Calculated properties

formula	space group	case	functional	remark	result
Cs2BaSn2Te4	C2/m	neutral Sn vacancy, 27-atom cell	TPSSh	-	calculated width of the largest electronic gap close to E_F 1.177 eV; net spin magnetization integrated over the cell 0.000 μ_B; maximum local spin moment 0.003 μ_B
MgAg2GeS4	Pmn2_1	Sb_Ge, 1 in 4	OFR2	doubtful: it includes the strain energy of another functional's geometry	substitution energy E_sub 1.47 eV
Sr5CaO6	C2/m	(010) surface, 16.1 Å film	DFT-LDA	-	calculated lowest direct bandgap 1.924 eV
tetragonal tungsten(VI) oxide	P4/ncc	Cd_W, 1 in 8	DFT-LDA	doubtful: it includes the strain energy of another functional's geometry	substitution energy E_sub 12.70 eV